Simulation summary

We ran r2SCAN+rVV10 on K2PdHg2Cl8 [C2/m] and found that its average distance from the K site to its 10 nearest neighbors is 3.343 Å.